Simulation summary

Task: estimate the HSE06+D3(BJ) result for 1T-Sc₂CCl₂ [No. 164] (remark: doubtful).
Answer: hole mass (harmonic mean over directions) 0.920 m_e

Q: What does r2SCAN+D3(BJ) give for ordered Bi₂Se₀.₅S₀.₅Te₂ [No. 6]?
A: The hole mass (harmonic mean over directions) is 0.304 m_e.